Simulation summary

Q: What does r²SCAN give for Mg on Si's site next to P on Si's site in α-quartz SiO2 (P3221) (net spin 1 μB at charge 0 and 0 μB at charge -1) (remark: this method missed its lab check)?
A: The (-/0) charge transition level above the VBM is 1.63 eV and the (-/0) charge transition level below the CBM is 4.98 eV.

Task: estimate the r²SCAN with HSE06 band edges + a polaron self-interaction correction result for the point defect Sb_S in Zn4SeS3 (P-43m, No. 215) (ordered alloy) (remark: may be too deep; the host's gap may be too narrow; this method missed its lab check).
Answer: (-/0) charge transition level above the VBM 1.48 eV and (-/0) charge transition level below the CBM 1.56 eV

Task: estimate the DD-r²SCAN result for the point defect As_Al in wurtzite aluminium nitride (net magnetization 0 μB (q = +2), 1 μB (q = +1)) (remark: one charge is never the lowest (negative U)).
Answer: (+/2+) charge transition level above the VBM 4.11 eV and (+/2+) charge transition level below the CBM 2.53 eV

Task: estimate the HISS result for Sn on Si's site next to interstitial Cl in diamond cubic Si (Fd-3m) (net spin 0 μB at charge +1 and 1 μB at charge 0) (remark: the pair isn't bound at some charges; this method missed its lab check).
Answer: (0/+) charge transition level above the VBM 1.37 eV and (0/+) charge transition level below the CBM 0.05 eV

Q: What does HISS give for V_Ge–S_Ge in diamond-cubic germanium (net magnetization 0 μB (q = 0), 1 μB (q = -1)) (remark: the spin is unsure; this method missed its lab check)?
A: The (-/0) charge transition level above the VBM is 0.41 eV and the (-/0) charge transition level below the CBM is 0.66 eV.

Q: What does HSE give for the point defect Na_In in AlInP2 (P-4m2, No. 115)?
A: The (2-/-) charge transition level above the VBM is 0.85 eV and the (2-/-) charge transition level below the CBM is 1.41 eV.

Task: estimate the r²SCAN+rVV10 with HSE06 band edges result for the point defect B_Ge in Ge4SeS3 (P-1, No. 2) (ordered alloy, Wyckoff position 2i with 2 S and 1 Se neighbors at an average distance of 2.47 Å) (remark: a lower state may be missing; this method missed its lab check).
Answer: (-/+) charge transition level above the VBM 1.06 eV and (-/+) charge transition level below the CBM 0.56 eV

Task: estimate the r²SCAN result for the point defect W_i in monoclinic hafnium(IV) oxide (P2_1/c, No. 14) (net magnetization 0 μB (q = 0), 1 μB (q = -1)) (remark: the spin is unsure; this method missed its lab check).
Answer: (-/0) charge transition level above the VBM 4.19 eV and (-/0) charge transition level below the CBM 0.39 eV

Q: What does DD-r²SCAN give for Si_Al–La_Al in alpha-aluminum(III) oxide (global-minimum configuration found for each charge state) (remark: its two charges lie on unlike sites or axes; not checked against measurements)?
A: The (-/+) charge transition level above the VBM is 8.31 eV, the ∂(ε(+1/-1) − E_VBM)/∂P is 41 meV/GPa and the pressure coefficient of the energy separation from the (+1/-1) level up to the CBM is 9 meV/GPa.

Task: estimate the r²SCAN with HSE06 band edges result for the point defect Se_O in bixbyite yttrium sesquioxide (remark: an unsure finite-size correction; the carriers may be the host's own; a charge may not be stable; the host's gap may be too narrow).
Answer: (4+/6+) charge transition level above the VBM 0.51 eV

Q: What does DD-RSH-CAM give for the point defect Au_Ti in tetragonal barium metatitanate (remark: the perfect host is probably unstable at 0 K; spin-orbit coupling matters here, and is left out; less sure for a partly filled d or f shell)?
A: The (-/+) charge transition level above the VBM is 1.47 eV, the (-/+) charge transition level below the CBM is 2.85 eV, the (2-/-) charge transition level above the VBM is 2.31 eV, the (2-/-) charge transition level below the CBM is 2.00 eV, the (3-/2-) charge transition level above the VBM is 2.84 eV and the (3-/2-) charge transition level below the CBM is 1.47 eV.

Q: What does r²SCAN+rVV10 with HSE06 band edges give for the point defect As_i in B1 lead monoselenide (remark: a lower state may be missing; spin-orbit coupling matters here, and is left out; this method missed its lab check)?
A: The (-/+) charge transition level above the VBM is 0.40 eV and the (-/+) charge transition level below the CBM is 0.32 eV.